DFT results

With PBEsol+D3(BJ), we obtain for a 2D sheet of germanium diarsenide (Pbam, No. 55) (2 layers) a valence band maximum below the vacuum level of 4.94 eV.
With PBEsol, we obtain for the (010) surface of CsGaCl3 (P-1) (19.9 Å film) a valence band maximum below the vacuum level of 5.90 eV.
In the lab, TiO2 (phase not stated) shows an ionisation energy of 7.3 eV. Calculations on the (010) baddeleyite titania surface (9.7 Å film) with WC yield a valence band maximum below the vacuum level of 4.14 eV.
Calculations on the (11-20) RbK3Na2As2 surface (P3m1, No. 156) (5.3 Å film) with HSE06 yield a valence band maximum below the vacuum level of 2.48 eV.
With r2SCAN, we obtain for the (11-20) surface of SrIn2P2 (R-3m) (8.2 Å film) a valence band maximum below the vacuum level of 3.66 eV.
Calculations on the (010) surface of Ge2Si2C (Cm) (3.6 Å film) with HSE06 yield a valence band maximum below the vacuum level of 5.19 eV.
With r²SCAN+D3(BJ), we obtain for a sheet of LaTlI (P-3m1) (2 layers) a valence band maximum below the vacuum level of 4.08 eV.
With r2SCAN, we obtain for the (100) surface of Sr2CuFeO3S (P4/nmm) (7.7 Å film) a valence band maximum below the vacuum level of 3.53 eV.